Computed values

PBE0-D3(BJ)/SMD//B3LYP-D4 gives aqueous-phase scission of the silicon–oxygen bond in Si(OSiH3)F2-OSiH3 (a molecular model for SiO2) by the F⁻ ion (6 extra explicit H2O, [etchant] = 1 M, associative pathway) (remark: this method missed its lab check) a ΔG of the reactant complex vs. separated reactants (25 °C) of 21.6 kJ mol⁻¹, a G(first intermediate, adduct) − G(separated reactants) at 25 °C of -9.2 kJ mol⁻¹, a Gibbs energy of the Si–O bond-forming transition state (TS2) at 25 °C measured from the reactants at infinite separation of 21.6 kJ mol⁻¹, a second-intermediate free energy referenced to the free reactants (adduct, 25 °C) of 10.2 kJ mol⁻¹, a ΔG‡ of TS3 (step with 2 H transfers) with respect to the separated reactants at 25 °C of 32.1 kJ mol⁻¹ and a G_rel of the 3rd intermediate (adduct, T = 25 °C, zero at isolated reactants) of 24.8 kJ mol⁻¹. r²SCAN-D4/SMD//B3LYP-D4 predicts that oxidation of the Ge-H bond of GeH2(SiH3)-H (SiGe cluster model) by H2O2(aq) with HF(aq) (one-step oxidation by 1 molar preassociated etchant with 3 added explicit waters) (remark: this method missed its lab check) has a ΔG of the reactant complex vs. separated reactants (25 °C) of 26.6 kJ mol⁻¹, an activation Gibbs energy ΔG‡ with respect to separated reactants, Ge–O and H–O bonds forming, Ge–H and O–O bonds breaking, H transfer, 25 °C of 84.4 kJ mol⁻¹ and a free energy of the product complex with respect to the isolated reactants at 25 °C of -342.4 kJ mol⁻¹. ωB97M-V/SMD//B3LYP-D4 gives the scission of the Si-N bond of Si(NH2)2(OH)-NHSiH3 (a Si3N4 model cluster) by HF2⁻ in aqueous solution (1 extra explicit H2O, etchant concentration 1 mol/L, stepwise via adduct) (remark: this method missed its lab check; with so few waters the separated reactants lie too high, so the etchant seems too reactive) a ΔG of the reactant complex vs. separated reactants (25 °C) of 15.3 kJ mol⁻¹, a relative Gibbs energy of TS1 (Si-F formation, 25 °C, separated reactants taken as zero) of 52.9 kJ mol⁻¹, a G(first intermediate, adduct) − G(separated reactants) at 25 °C of -16.0 kJ mol⁻¹, a G(TS2) − G(separated reactants) for H transfer at 25 °C of 53.6 kJ mol⁻¹, a second-intermediate free energy referenced to the free reactants (adduct, 25 °C) of 50.9 kJ mol⁻¹ and a G(TS3, H transfer) − G(isolated reactants) at 25 °C of 51.4 kJ mol⁻¹. LC-ωPBE-D3(BJ)/SMD//B3LYP-D4 gives aqueous-phase scission of the indium–nitrogen bond in InF2(H2O)-NHIn(OH)2(H2O) (a molecular model for InN) by the F⁻ ion (with 3 extra explicit water molecules and 1 M etchant, route where the new group first attaches to the metal) (remark: this method missed its lab check; includes the metal's uptake of water; the metal may hold too few waters; forms with a further bridge, which can be much lower, were left out) a ΔG of the reactant complex vs. separated reactants (25 °C) of -27.8 kJ mol⁻¹, a relative Gibbs energy of TS1 (In-F formation, 25 °C, separated reactants taken as zero) of 2.8 kJ mol⁻¹, a ΔG of the intermediate vs. separated reactants (bond intact, new ligand other than H2O on the metal, 25 °C) of -36.8 kJ mol⁻¹, a Gibbs free energy of TS2 (In–N bond cleavage) relative to the separated reactants at 25 °C of 42.7 kJ mol⁻¹ and a free energy of the product complex with respect to the isolated reactants at 25 °C of -42.7 kJ mol⁻¹. LC-ωPBE-D3(BJ)/SMD//B3LYP-D4 gives the aqueous cleavage of the Si-N bond of Si(NH2)2-NH in the ring Si(NH2)2NH(SiH2NH)3 (a cluster model of silicon nitride) by HF2⁻ (3 further explicit waters, etchant at 1 mol/L, associative path) (remark: this method missed its lab check) a ΔG of the reactant complex vs. separated reactants (25 °C) of 16.1 kJ mol⁻¹, a relative Gibbs energy of TS1 (Si-F formation, 25 °C, separated reactants taken as zero) of 37.5 kJ mol⁻¹, a G(first intermediate, adduct) − G(separated reactants) at 25 °C of -19.5 kJ mol⁻¹, a G(TS2, 2 H transfers) − G(separated reactants) at 25 °C of 40.0 kJ mol⁻¹, a second-intermediate free energy referenced to the free reactants (adduct, 25 °C) of 22.7 kJ mol⁻¹ and a Gibbs energy ΔG of the Si–N bond-breaking transition state TS3 at 25 °C referenced to infinitely separated reactants of 30.5 kJ mol⁻¹. PBE0-D3(BJ)/SMD//B3LYP-D4 gives Al-As bond breaking by HCl(aq) in AlAs modeled as an AlCl2(H2O)-AsH2 cluster (route starting with metal binding of the new group, in 1 M pre-associated etchant with 3 extra explicit solvent waters) (remark: this method missed its lab check; includes the metal's uptake of water; the metal may hold too few waters) a ΔG of the reactant complex vs. separated reactants (25 °C) of -3.7 kJ mol⁻¹, a Gibbs free energy change from the isolated reactants to the first transition state, which involves hydrogen transfer, at 25 °C of 10.5 kJ mol⁻¹, a relative Gibbs free energy of INT1 vs. separated reactants (bond intact, no new non-water group on the metal, 25 °C) of -69.2 kJ mol⁻¹, a Gibbs energy of the Al–Cl bond-forming transition state (TS2) at 25 °C measured from the reactants at infinite separation of -23.0 kJ mol⁻¹, a G_rel of intermediate 2 after coordination of a new non-water ligand to the metal and before bond cleavage (25 °C, reference: separated reactants) of -50.4 kJ mol⁻¹ and a free energy of the product complex with respect to the isolated reactants at 25 °C of -78.4 kJ mol⁻¹. r²SCAN-D4/SMD//B3LYP-D4 predicts that the aqueous oxidation of the SiH2-Si back bond at an edge site of an H-capped Si10 cluster modelling silicon (100), by H2O2 with F⁻ (microsolvated by 3 additional waters, 1 M etchant with its components preassociated, oxidation via a stepwise route) (remark: this method missed its lab check) has a ΔG of the reactant complex vs. separated reactants (25 °C) of 23.2 kJ mol⁻¹, a relative Gibbs free energy of TS1 (Si-O bond forming and 2 H transfers, 25 °C, separated reactants set to zero) of 61.9 kJ mol⁻¹, a Gibbs free energy change for forming the intermediate adduct from the separated reactants at 25 °C of 63.1 kJ mol⁻¹, a ΔG(TS2) vs. separated reactants (Si–O formation, Si–Si and O–O scission, H transfer, 25 °C) of 63.1 kJ mol⁻¹ and a free energy of the product complex with respect to the isolated reactants at 25 °C of -440.7 kJ mol⁻¹. LC-ωPBE-D3(BJ)/SMD//B3LYP-D4 gives Sn–N bond cleavage in SnF3-NHSn(OH)3 (a cluster model of an oxidized tin nitride surface) by OH⁻ in aqueous solution (reactants plus 3 explicit H2O, etchant conc. 1 M, hydrolysis route) (remark: this method missed its lab check; includes the metal's uptake of water; the metal may hold too few waters; forms with a further bridge, which can be much lower, were left out) a ΔG of the reactant complex vs. separated reactants (25 °C) of -244.8 kJ mol⁻¹ and a free energy of the product complex with respect to the isolated reactants at 25 °C of -237.2 kJ mol⁻¹. PBE0-D3(BJ)/SMD//B3LYP-D4 gives the aqueous cleavage of the Si-Ge bond of SiF3-Ge(SiH3)3 (a cluster model of SiGe) by HF (3 further explicit waters, etchant at 1 mol/L, associative path) (remark: this method missed its lab check) a ΔG of the reactant complex vs. separated reactants (25 °C) of 31.2 kJ mol⁻¹, a G(first intermediate, adduct) − G(separated reactants) at 25 °C of 4.8 kJ mol⁻¹, a Gibbs free energy of TS2 (Si–Ge bond cleavage) relative to the separated reactants at 25 °C of 65.7 kJ mol⁻¹, a ΔG(separated reactants → Int2) at 25 °C, with the bond cleaved and a new substituent on the central atom of 60.5 kJ mol⁻¹ and a free energy of the product complex with respect to the isolated reactants at 25 °C of -52.0 kJ mol⁻¹. ωB97M-V/C-PCM//B3LYP-D4 gives the oxidation by aqueous peracetic acid plus HF of the Si-Si back bond of SiF2-Si on an edge of an H-capped Si10 cluster ((100) model) (microsolvated by 3 additional waters, 1 M etchant with its components preassociated, oxidation via a stepwise route) (remark: this method missed its lab check) a ΔG of the reactant complex vs. separated reactants (25 °C) of 32.5 kJ mol⁻¹, a relative Gibbs energy of TS1 (Si-O bond forming and H transfer, 25 °C, separated reactants taken as zero) of 50.9 kJ mol⁻¹, a Gibbs free energy change for forming the intermediate adduct from the separated reactants at 25 °C of 51.0 kJ mol⁻¹, a Gibbs energy at 25 °C of the 2nd TS (forming bond Si–O, breaking bonds Si–Si and O–O, 2 hydrogen transfers) minus that of the separated reactants of 70.2 kJ mol⁻¹ and a free energy of the product complex with respect to the isolated reactants at 25 °C of -505.5 kJ mol⁻¹. ωB97M-V/SMD//B3LYP-D4 gives the aqueous etch step in which H2O cleaves the Ge-Ge bond of GeH(GeH3)2-GeH3 (cluster model of Ge) with assistance from NH3 (adduct-free direct pathway, 1 M etchant, 3 added explicit waters) (remark: this method missed its lab check) a ΔG of the reactant complex vs. separated reactants (25 °C) of 25.9 kJ mol⁻¹, a free energy at 25 °C of the bond-cleaved intermediate with a new group on the centre, relative to the isolated reactants of 123.1 kJ mol⁻¹, a G(TS2) − G(separated reactants) for H transfer at 25 °C of 148.2 kJ mol⁻¹ and a free energy of the product complex with respect to the isolated reactants at 25 °C of 47.8 kJ mol⁻¹. LC-ωPBE-D3(BJ)/SMD//B3LYP-D4 gives the aqueous oxidation of the Si-Ge bond of SiH3-GeH3 (a cluster model of SiGe) by H2O2 with HF (3 further explicit waters, etchant at 1 mol/L, its parts already together, multistep oxidation) (remark: this method missed its lab check) a ΔG of the reactant complex vs. separated reactants (25 °C) of 20.7 kJ mol⁻¹, a Gibbs free energy change for forming the intermediate adduct from the separated reactants at 25 °C of 109.1 kJ mol⁻¹, a ΔG(TS2) vs. separated reactants, Ge–O bond forming, Si–Ge and O–O bonds breaking, 2 H transfers, T = 25 °C of 147.6 kJ mol⁻¹ and a free energy of the product complex with respect to the isolated reactants at 25 °C of -408.1 kJ mol⁻¹. ωB97M-V/SMD//B3LYP-D4 gives Si–Si bond rupture in aqueous medium with OH⁻ as the etching species (silicon represented by the cluster SiH2(SiH3)–SiH3) (2 extra explicit H2O, [etchant] = 1 M, associative pathway) (remark: this method missed its lab check) a ΔG of the reactant complex vs. separated reactants (25 °C) of 31.2 kJ mol⁻¹, a relative Gibbs energy of TS1 (Si-O formation, 25 °C, separated reactants taken as zero) of 36.5 kJ mol⁻¹, a G(first intermediate, adduct) − G(separated reactants) at 25 °C of 22.5 kJ mol⁻¹, a free energy of the second transition state (Si–Si bond breaking) with respect to the isolated reactants at 25 °C of 38.4 kJ mol⁻¹, a ΔG(separated reactants → Int2) at 25 °C, with the bond cleaved and a new substituent on the central atom of 21.0 kJ mol⁻¹ and a G(TS3, H transfer) − G(isolated reactants) at 25 °C of 25.0 kJ mol⁻¹. ωB97M-V/SMD//B3LYP-D4 predicts that the aqueous cleavage of the Si-O bond of Si(OH)3-OPO(OH)2 (a cluster model of phosphosilicate glass) by H2F3⁻ (3 further explicit waters, etchant at 1 mol/L, associative path) (remark: this method missed its lab check) has a ΔG of the reactant complex vs. separated reactants (25 °C) of -23.2 kJ mol⁻¹, a relative Gibbs free energy of TS1 (Si-F bond forming and 4 H transfers, 25 °C, separated reactants set to zero) of 13.9 kJ mol⁻¹, a G(first intermediate, adduct) − G(separated reactants) at 25 °C of -28.4 kJ mol⁻¹, a G(TS2, 2 H transfers) − G(separated reactants) at 25 °C of 7.6 kJ mol⁻¹, a second-intermediate free energy referenced to the free reactants (adduct, 25 °C) of -27.8 kJ mol⁻¹ and a relative Gibbs energy of TS3 (Si-O scission and H transfer, 25 °C, separated reactants = 0) of -14.4 kJ mol⁻¹. ωB97M-V/SMD//B3LYP-D4 predicts that Ga-N cleavage by aqueous acetic acid in a Ga(OH)2(H2O)-NHGa(OH)2(H2O) cluster representing GaN (with 3 extra explicit water molecules and 1 M etchant, route where the new group first attaches to the metal) (remark: this method missed its lab check; includes the metal's uptake of water; the metal may hold too few waters; forms with a further bridge, which can be much lower, were left out) has a ΔG of the reactant complex vs. separated reactants (25 °C) of -9.2 kJ mol⁻¹, a ΔG of the intermediate vs. separated reactants (bond intact, new ligand other than H2O on the metal, 25 °C) of -20.7 kJ mol⁻¹ and a free energy of the product complex with respect to the isolated reactants at 25 °C of -35.2 kJ mol⁻¹. r²SCAN-D4/SMD//B3LYP-D4 predicts that Si–Ge oxidation by HO2⁻(aq) in SiGe modeled as the Si(GeH3)(OH)2-GeH3 cluster (no extra waters treated explicitly, 1 molar etchant, oxidation in multiple steps) (remark: this method missed its lab check; with so few waters the separated reactants lie too high, so the etchant seems too reactive) has a ΔG of the reactant complex vs. separated reactants (25 °C) of -41.7 kJ mol⁻¹, a relative Gibbs energy of TS1 (Si-O bond forming and H transfer, 25 °C, separated reactants taken as zero) of -5.0 kJ mol⁻¹, a Gibbs free energy change for forming the intermediate adduct from the separated reactants at 25 °C of -55.7 kJ mol⁻¹, a ΔG(TS2) vs. separated reactants (Ge–O forming, Si–Ge and O–O breaking, H transfer, 25 °C) of -61.8 kJ mol⁻¹ and a free energy of the product complex with respect to the isolated reactants at 25 °C of -498.7 kJ mol⁻¹. ωB97M-V/SMD//B3LYP-D4 predicts that the aqueous cleavage of the Si-Si bond of Si(OH)3-SiH2CH3 (a cluster model of carbon-doped silicon) by water (3 further explicit waters, in pure water, associative path) (remark: this method missed its lab check) has a ΔG of the reactant complex vs. separated reactants (25 °C) of 13.8 kJ mol⁻¹, a relative Gibbs free energy of TS1 (Si-O bond forming and 3 H transfers, 25 °C, separated reactants set to zero) of 109.4 kJ mol⁻¹, a Gibbs free energy change for forming the intermediate adduct from the separated reactants at 25 °C of 52.2 kJ mol⁻¹, a TS2 free energy relative to the sum of the isolated reactants (Si-Si breaking, transfer of 4 H, T = 25 °C) of 122.5 kJ mol⁻¹ and a free energy of the product complex with respect to the isolated reactants at 25 °C of -105.7 kJ mol⁻¹. ωB97M-V/C-PCM//B3LYP-D4 predicts that the aqueous oxidation of the Si-H bond of Si(OSiH3)2(SiH3)-H (a cluster model of silicon's native oxide) by H2O2 with F⁻ (microsolvated by 3 additional waters, 1 M etchant with its components preassociated, oxidation via a stepwise route) (remark: this method missed its lab check) has a ΔG of the reactant complex vs. separated reactants (25 °C) of 39.8 kJ mol⁻¹, a relative Gibbs energy of TS1 (Si-O bond forming and H transfer, 25 °C, separated reactants taken as zero) of 50.3 kJ mol⁻¹, a Gibbs free energy change for forming the intermediate adduct from the separated reactants at 25 °C of 36.5 kJ mol⁻¹, a TS2 free energy relative to the sum of the isolated reactants (H-O forms as Si-H and O-O break with H transfer, T = 25 °C) of 85.0 kJ mol⁻¹ and a free energy of the product complex with respect to the isolated reactants at 25 °C of -433.2 kJ mol⁻¹. ωB97M-V/SMD//B3LYP-D4 predicts that the aqueous cleavage of the In-N bond of InF2(H2O)-NHIn(OH)2(H2O) (a cluster model of InN) by HF (3 further explicit waters, etchant at 1 mol/L, a path on which the metal first binds the new group) (remark: this method missed its lab check; includes the metal's uptake of water; the metal may hold too few waters; forms with a further bridge, which can be much lower, were left out) has a ΔG of the reactant complex vs. separated reactants (25 °C) of -72.3 kJ mol⁻¹, a relative Gibbs energy of TS1 (In-F formation, 25 °C, separated reactants taken as zero) of -47.8 kJ mol⁻¹, a ΔG of the intermediate vs. separated reactants (bond intact, new ligand other than H2O on the metal, 25 °C) of -86.2 kJ mol⁻¹, a ΔG(separated reactants → TS2) for In–N bond cleavage with 2 transfers of H at 25 °C of -9.3 kJ mol⁻¹ and a free energy of the product complex with respect to the isolated reactants at 25 °C of -91.9 kJ mol⁻¹. PBE0-D3(BJ)/SMD//B3LYP-D4 gives the Ti–O scission reaction between HF and a water-solvated titanium silicate cluster (Ti(OSiH3)2(OH)-OSiH3) (with 3 extra explicit water molecules and 1 M etchant, route where the new group first attaches to the metal) (remark: this method missed its lab check; includes the metal's uptake of water; the metal may hold too few waters; forms with a further bridge, which can be much lower, were left out) a ΔG of the reactant complex vs. separated reactants (25 °C) of 15.0 kJ mol⁻¹, a relative Gibbs energy of TS1 (Ti-F bond forming and H transfer, 25 °C, separated reactants taken as zero) of 33.5 kJ mol⁻¹, a ΔG of the first intermediate (bond unbroken, new non-aqua ligand on the metal) vs. separated reactants at 25 °C of -18.2 kJ mol⁻¹, a G(TS2) − G(separated reactants) for H transfer at 25 °C of 15.9 kJ mol⁻¹, a G_rel of intermediate 2 after coordination of a new non-water ligand to the metal and before bond cleavage (25 °C, reference: separated reactants) of 8.3 kJ mol⁻¹ and a Gibbs energy ΔG of the Ti–O bond-breaking transition state TS3 at 25 °C referenced to infinitely separated reactants of 28.5 kJ mol⁻¹. PBE0-D3(BJ)/SMD//B3LYP-D4 predicts that the aqueous cleavage of the Ge-Si bond of GeH2(SiH3)-SiH3 (a cluster model of SiGe) by HF (6 further explicit waters, etchant at 1 mol/L, direct path with no adduct) (remark: this method missed its lab check) has a ΔG of the reactant complex vs. separated reactants (25 °C) of 27.7 kJ mol⁻¹, a Gibbs energy at 25 °C of the activated complex (forming Ge···F, breaking Ge···Si, transfer of H) minus that of the isolated reactants of 170.9 kJ mol⁻¹ and a free energy of the product complex with respect to the isolated reactants at 25 °C of 53.2 kJ mol⁻¹. LC-ωPBE-D3(BJ)/SMD//B3LYP-D4 predicts that Ti–N bond cleavage in TiF3-NH2 (a cluster model of an oxidized titanium nitride surface) by HF2⁻ in aqueous solution (with 3 extra explicit water molecules and 1 M etchant, route where the new group first attaches to the metal) (remark: this method missed its lab check; includes the metal's uptake of water; the metal may hold too few waters) has a ΔG of the reactant complex vs. separated reactants (25 °C) of -94.2 kJ mol⁻¹, a relative Gibbs energy of TS1 (Ti-F formation, 25 °C, separated reactants taken as zero) of -58.5 kJ mol⁻¹, a ΔG of the intermediate vs. separated reactants (bond intact, new ligand other than H2O on the metal, 25 °C) of -118.6 kJ mol⁻¹, a Gibbs free energy of TS2 (Ti–N bond cleavage) relative to the separated reactants at 25 °C of -67.8 kJ mol⁻¹ and a free energy of the product complex with respect to the isolated reactants at 25 °C of -144.6 kJ mol⁻¹. PBE0-D3(BJ)/SMD//B3LYP-D4 predicts that Ga-N bond breaking by HCl(aq) in GaN modeled as a Ga(OH)F(H2O)-NHGa(OH)2(H2O) cluster (route starting with metal binding of the new group, in 1 M pre-associated etchant with 3 extra explicit solvent waters) (remark: this method missed its lab check; includes the metal's uptake of water; the metal may hold too few waters; forms with a further bridge, which can be much lower, were left out) has a ΔG of the reactant complex vs. separated reactants (25 °C) of -26.1 kJ mol⁻¹, a relative Gibbs energy of TS1 (Ga-Cl formation, 25 °C, separated reactants taken as zero) of -11.5 kJ mol⁻¹, a ΔG of the intermediate vs. separated reactants (bond intact, new ligand other than H2O on the metal, 25 °C) of -48.3 kJ mol⁻¹, a Gibbs free energy of TS2 (Ga–N bond cleavage) relative to the separated reactants at 25 °C of 12.0 kJ mol⁻¹ and a free energy of the product complex with respect to the isolated reactants at 25 °C of -59.9 kJ mol⁻¹. PBE0-D3(BJ)/SMD//B3LYP-D4 predicts that the breaking of the silicon–oxygen bond of Si(OSiH3)2(OH)-OH, a cluster mimicking SiO2, by the F⁻ anion with the NH4⁺ cation in water (3 extra explicit H2O, [preassociated etchant] = 1 M, associative mechanism) (remark: this method missed its lab check) has a ΔG of the reactant complex vs. separated reactants (25 °C) of 2.9 kJ mol⁻¹, a relative Gibbs energy of TS1 (Si-F formation, 25 °C, separated reactants taken as zero) of 44.8 kJ mol⁻¹, a G(first intermediate, adduct) − G(separated reactants) at 25 °C of 26.4 kJ mol⁻¹, a G(TS2, 2 H transfers) − G(separated reactants) at 25 °C of 57.7 kJ mol⁻¹, a second-intermediate free energy referenced to the free reactants (adduct, 25 °C) of 55.6 kJ mol⁻¹ and a G_rel of the 3rd intermediate (adduct, T = 25 °C, zero at isolated reactants) of 60.2 kJ mol⁻¹.